Computed values

* Ca2AuSi3 (calcium gold silicide) (space group No. 191): r²SCAN heat of formation -0.68 eV/atom
* intermetallic Ho5Th3Os2Al2 (space group No. 216): r²SCAN heat of formation -0.28 eV/atom
* SrHfAs2 (strontium hafnium arsenide) (space group No. 166): r²SCAN+rVV10 heat of formation -1.34 eV/atom
* ζ-V2O5: r²SCAN+rVV10 heat of formation -2.48 eV/atom [measured: V2O5 (Pmmn): formation enthalpy -373 kcal/mol (298 K)]
* BaAg2HfS4 (barium silver hafnium sulfide) (space group No. 23): r²SCAN heat of formation -1.33 eV/atom
* Cs3Lu2Cl9 (space group R-3c): r²SCAN heat of formation -2.53 eV/atom
* Mn3In3HfSbO12 (space group No. 146): r²SCAN+U heat of formation -2.20 eV/atom
* BaMn4FeGaAs2 (space group No. 123): r²SCAN heat of formation -0.53 eV/atom